Computed values

* gaseous InH3(NCMe), name: (acetonitrile)trihydridoindium: PBE0-D3(BJ)//ωB97X-D3(BJ) (remark: not checked against measurements) ionization energy without geometry relaxation 9.19 eV, IP_ad (cation is a complex of weakly interacting fragments) 8.24 eV, adiabatic EA with the anion optimized to a complex of weakly interacting fragments 0.52 eV, VDE (anion optimizes to a loose complex of fragments) 1.65 eV
* gaseous AlMe3(AsH3), name: (arsine)trimethylaluminium: PBE0-D3(BJ)//ωB97X-D3(BJ) (remark: not checked against measurements) ionization energy without geometry relaxation 8.92 eV, IP_ad 8.08 eV, adiabatic EA with the anion optimized to a complex of weakly interacting fragments 0.42 eV, VDE (anion optimizes to a loose complex of fragments) 2.67 eV
* gaseous OAc, name: the neutral radical of the acetato ligand: PBE0-D3(BJ)//ωB97X-D3(BJ) (remark: not checked against measurements) ionization energy without geometry relaxation 11.11 eV, adiabatic ionization potential with rearrangement of the cation 7.88 eV, vertical first electron affinity 2.36 eV, VDE of the anion 3.49 eV
* gaseous BMe2(CH2tBu), name: dimethyl(neopentyl)borane: B2GP-PLYP-D3(BJ)//ωB97X-D3(BJ) ionization energy without geometry relaxation 9.98 eV, IP_ad 9.03 eV
* gaseous AuMe(PH3), name: methyl(phosphine)gold: ωB97M-V//ωB97X-D3(BJ) (remark: not checked against measurements) ionization energy without geometry relaxation 8.64 eV, IP_ad 8.33 eV
* gaseous PCl2(SMe), name: dichloro(methanethiolato)phosphine: B2GP-PLYP-D3(BJ)//ωB97X-D3(BJ) (remark: not checked against measurements) ionization energy without geometry relaxation 9.65 eV, IP_ad 8.87 eV, adiabatic electron affinity 1.18 eV, VDE of the anion 2.98 eV
* gaseous SnMe(CF3), name: methyl(trifluoromethyl)tin: PBE0-D3(BJ)//ωB97X-D3(BJ) (remark: not checked against measurements) ionization energy without geometry relaxation 8.85 eV, IP_ad 8.39 eV, vertical first electron affinity 1.37 eV, adiabatic electron affinity 1.49 eV, VDE of the anion 1.56 eV
* gaseous MgO, name: magnesium monoxide: CCSD(T)//ωB97X-D3(BJ) (remark: not checked against measurements) ionization energy without geometry relaxation 7.65 eV, IP_ad 7.61 eV, adiabatic electron affinity 1.85 eV, VDE of the anion 1.85 eV
* gaseous OsBr3, name: osmium tribromide: PBE0-D3(BJ)//ωB97X-D3(BJ) (remark: not checked against measurements) ionization energy without geometry relaxation 8.73 eV, IP_ad 8.37 eV, vertical first electron affinity 2.64 eV, adiabatic electron affinity 2.99 eV, VDE of the anion 3.51 eV
* gaseous SbCl5, name: antimony pentachloride: r²SCAN-D4//ωB97X-D3(BJ) (remark: not checked against measurements) ionization energy without geometry relaxation 10.59 eV, IP_ad 10.50 eV, vertical first electron affinity 2.61 eV, adiabatic electron affinity 3.76 eV, VDE of the anion 4.36 eV
* gaseous SnEt3Cl, name: chlorotriethyltin: PBE0-D3(BJ)//ωB97X-D3(BJ) (remark: not checked against measurements) ionization energy without geometry relaxation 8.97 eV, IP_ad 8.25 eV, adiabatic electron affinity 0.18 eV, VDE of the anion 1.83 eV
* gaseous Mo(NMe2)2, name: bis(dimethylamido)molybdenum: B2GP-PLYP-D3(BJ)//ωB97X-D3(BJ) (remark: not checked against measurements; spin-contaminated) ionization energy without geometry relaxation 6.68 eV, vertical first electron affinity 0.24 eV, adiabatic electron affinity 0.41 eV, VDE of the anion 0.41 eV
* gaseous mmp, name: 1-methoxy-2-methyl-2-propoxyl radical: r²SCAN-D4//ωB97X-D3(BJ) (remark: not checked against measurements) ionization energy without geometry relaxation 8.68 eV, adiabatic ionization potential with rearrangement of the cation 5.61 eV, vertical first electron affinity 1.58 eV, VDE of the anion 1.87 eV
* gaseous Mo(N2), name: (dinitrogen)molybdenum: CCSD(T)//ωB97X-D3(BJ) ionization energy without geometry relaxation 7.04 eV
* gaseous Al(vinyl)3, name: trivinylaluminium: r²SCAN-D4//ωB97X-D3(BJ) (remark: not checked against measurements) ionization energy without geometry relaxation 9.15 eV, IP_ad 8.53 eV, adiabatic electron affinity 0.50 eV, VDE of the anion 1.08 eV
* gaseous PMe2(NHtBu), name: (tert-butylamino)dimethylphosphine: r²SCAN-D4//ωB97X-D3(BJ) (remark: not checked against measurements) ionization energy without geometry relaxation 8.08 eV, IP_ad 6.93 eV
* gaseous TeBr3, name: tellurium tribromide: CCSD(T)//ωB97X-D3(BJ) (remark: not checked against measurements) ionization energy without geometry relaxation 8.57 eV, IP_ad 7.51 eV, vertical first electron affinity 3.01 eV, adiabatic electron affinity 3.84 eV, VDE of the anion 3.97 eV
* gaseous In(tBu)2, name: bis(tert-butyl)indium: r²SCAN-D4//ωB97X-D3(BJ) (remark: not checked against measurements) ionization energy without geometry relaxation 6.20 eV, IP_ad 5.54 eV, vertical first electron affinity 0.90 eV, adiabatic electron affinity 1.34 eV, VDE of the anion 1.52 eV
* gaseous MnMe(CO)4, name: tetracarbonyl(methyl)manganese: PBE0-D3(BJ)//ωB97X-D3(BJ) (remark: not checked against measurements) ionization energy without geometry relaxation 8.48 eV, vertical first electron affinity 1.76 eV, adiabatic electron affinity 2.11 eV, VDE of the anion 2.46 eV
* gaseous ZrF4(SMe2), name: (dimethyl sulfide)tetrafluorozirconium: r²SCAN-D4//ωB97X-D3(BJ) (remark: not checked against measurements) ionization energy without geometry relaxation 9.86 eV, IP_ad (cation is a complex of weakly interacting fragments) 8.80 eV, adiabatic EA with the anion optimized to a complex of weakly interacting fragments 0.81 eV, VDE (anion optimizes to a loose complex of fragments) 3.99 eV
* gaseous GeF4(SMe2), name: (dimethyl sulfide)tetrafluorogermanium: B2GP-PLYP-D3(BJ)//ωB97X-D3(BJ) (remark: not checked against measurements) ionization energy without geometry relaxation 10.57 eV, IP_ad (cation is a complex of weakly interacting fragments) 8.79 eV, adiabatic EA with the anion optimized to a complex of weakly interacting fragments 1.25 eV, VDE (anion optimizes to a loose complex of fragments) 3.97 eV
* gaseous PbCl3, name: lead trichloride: B2GP-PLYP-D3(BJ)//ωB97X-D3(BJ) (remark: not checked against measurements) ionization energy without geometry relaxation 10.03 eV, IP_ad 9.29 eV, vertical first electron affinity 4.24 eV, adiabatic electron affinity 4.86 eV, VDE of the anion 5.15 eV
* gaseous PH2(tBu), name: (tert-butyl)phosphine: ωB97M-V//ωB97X-D3(BJ) ionization energy without geometry relaxation 9.23 eV
* gaseous MnMe, name: methylmanganese: PBE0-D3(BJ)//ωB97X-D3(BJ) (remark: a ground state's spin is unsure) ionization energy without geometry relaxation 6.66 eV